## Cd7HgTe8 (space group P3m1)
PBEsol results
hole conductivity effective mass (directional harmonic mean): 0.126 m0
arithmetic mean of the Voigt and Reuss shear moduli: 13.69 GPa
aggregate Young's modulus Y (VRH): 36.97 GPa
C11: 60.66 GPa
C12: 34.29 GPa

## Zn4Pb2S5Se (space group R3m)
r2SCAN+rVV10 results
hole conductivity effective mass (directional harmonic mean): 0.523 m0

## WTeCl4 (space group P-1)
rev-vdW-DF2 results
hole conductivity effective mass (directional harmonic mean): 1.285 m0

## HgSnSe2 (space group P6_3mc)
r2SCAN results
hole conductivity effective mass (directional harmonic mean): 1.031 m0

## AlGa2YN4 (space group I-4)
GAM results
hole conductivity effective mass (directional harmonic mean): 1.841 m0

## AuSbO4 (space group C2/c)
PBEsol results
remark: doubtful
hole conductivity effective mass (directional harmonic mean): 4.045 m0

## ordered Cd0.2Zn0.8S (space group R3m)
r2SCAN+SOC results
hole conductivity effective mass (directional harmonic mean): 0.615 m0

## La2FeAlO6 (space group I4/m)
HISS results
remark: not the ground state
hole conductivity effective mass (directional harmonic mean): 1.525 m0
highest spin magnetic moment among all atomic sites: 4.206 μB

## Li2TeSeO6F2 (space group Cm)
PBEsol results
remark: doubtful
hole conductivity effective mass (directional harmonic mean): 6.312 m0

## SnCdCuAgSe3S (space group P1)
HSE06 results
hole conductivity effective mass (directional harmonic mean): 0.258 m0
ΔH_mix relative to AgCuCdSnSe4 (I-4) and AgCuCdSnS4 (I-4): 2.182 meV atom⁻¹

## HfSr2S4 (space group I4/mmm)
AM05 results
hole conductivity effective mass (directional harmonic mean): 0.765 m0

## Cd4MgBeS2Se4 (space group Cm)
PBEsol results
hole conductivity effective mass (directional harmonic mean): 0.300 m0
arithmetic mean of the Voigt and Reuss shear moduli: 18.20 GPa
aggregate Young's modulus Y (VRH): 49.29 GPa
maximum zone-centre vibrational frequency of the computational cell: 531.8 cm⁻¹
ΔH_mix relative to Cd2BeSSe2 (P3m1) and Cd2MgSSe2 (P3m1): -2.175 meV atom⁻¹
VRH Poisson's ratio: 0.354

## ZnLiSH (space group R-3m)
PBEsol results
hole conductivity effective mass (directional harmonic mean): 0.582 m0
arithmetic mean of the Voigt and Reuss shear moduli: 24.19 GPa
aggregate Young's modulus Y (VRH): 60.94 GPa
C11: 93.78 GPa
C12: 35.63 GPa

## CdZn3SSe2Te (space group Cm)
r2SCAN results
hole conductivity effective mass (directional harmonic mean): 0.288 m0
ΔH_mix relative to Zn4SSe2Te (Cm) and Cd4SSe2Te (Cm): 10.53 meV atom⁻¹

## Y2InSc2N5 (space group I4mm)
r2SCAN results
hole conductivity effective mass (directional harmonic mean): 0.410 m0

## GaCuMg2Se4 (space group I-42m)
PBEsol results
hole conductivity effective mass (directional harmonic mean): 0.424 m0
arithmetic mean of the Voigt and Reuss shear moduli: 19.79 GPa
aggregate Young's modulus Y (VRH): 53.25 GPa
C11: 72.10 GPa
C12: 50.07 GPa

## CaRbCsBr4 (space group I4mm)
r2SCAN results
hole conductivity effective mass (directional harmonic mean): 2.334 m0

## ZnCdMgSe3 (space group R3m)
r2SCAN+rVV10 results
hole conductivity effective mass (directional harmonic mean): 0.386 m0

## SnY2CaO6 (space group R3)
PBEsol results
remark: doubtful
hole conductivity effective mass (directional harmonic mean): 2.295 m0

## Ga2ZnSe3S (space group Cm)
r2SCAN results
remark: doubtful
hole conductivity effective mass (directional harmonic mean): 0.377 m0

## YSeF (space group P-6m2)
LDA results
hole conductivity effective mass (directional harmonic mean): 0.425 m0

## ZnHgBe2S4 (space group P3m1)
PBEsol+D3(BJ) results
hole conductivity effective mass (directional harmonic mean): 0.499 m0

## In4ZnP4Se (space group R3m)
WC results
hole conductivity effective mass (directional harmonic mean): 0.156 m0

## InLuB2O6 (space group R-3)
PBEsol results
hole conductivity effective mass (directional harmonic mean): 1.473 m0
arithmetic mean of the Voigt and Reuss shear moduli: 69.05 GPa
aggregate Young's modulus Y (VRH): 181.1 GPa
C11: 304.2 GPa
C12: 130.9 GPa

## Li4NBr (space group R-3m)
LAK results
remark: doubtful
hole conductivity effective mass (directional harmonic mean): 1.104 m0

## Zn4SSeTe2 (space group R3m)
HLE16 results
hole conductivity effective mass (directional harmonic mean): 0.409 m0

## PtClBr3 (space group Cc)
rVV10 results
hole conductivity effective mass (directional harmonic mean): 1.632 m0

## AlSc6N7 (space group R-3)
r2SCAN+rVV10 results
hole conductivity effective mass (directional harmonic mean): 0.374 m0

## AlIrS (space group Pmn2_1)
AM05 results
hole conductivity effective mass (directional harmonic mean): 0.440 m0

## Al3InSb2P2 (space group P3m1)
rMS-RPBEl results
hole conductivity effective mass (directional harmonic mean): 0.253 m0

## PdK2F3Br (space group Amm2)
HSE06 results
remark: doubtful
hole conductivity effective mass (directional harmonic mean): 1.358 m0

## SnPbTi2O6 (space group I4mm)
LDA results
remark: doubtful: it relaxed to a cell whose proportions differ from the given one's by over 8%
hole conductivity effective mass (directional harmonic mean): 0.498 m0
ΔH_mix relative to PbTiO3 (P4mm) and SnTiO3 (P4mm): 0.660 meV atom⁻¹